Simulation summary

hcp palladium in P63/mmc, #194, (10-10) surface plane, 19.2 Å thick layer by BLYP (remark: doubtful) → work function 4.93 eV; vs experiment: Pd (Fm-3m): work function 4.99 eV (Richardson value, thermionic emission)
MgO in Fm-3m, (001) surface, 12.6 Å film by GGA-PBEsol → ionization energy 5.26 eV; vs experiment: MgO (Fm-3m): ionisation energy 6.7 eV (MIES)
ordered InP0.25As0.75 in P3m1, #156, neutral In-on-As antisite defect (site 1 of 3), 32-atom cell, chemical potentials of the pure elements by MACE-MPA-0 (machine-learned potential) → defect formation energy 1.49 eV
HfTaNb4N6 in Pm, #6, O on the N site (next to 1 Hf, 3 Nb and 2 Ta), sublattice concentration 1/12 by GGA-PBEsol → density of states within about 0.4 eV of the Fermi level 0.253 states/eV per atom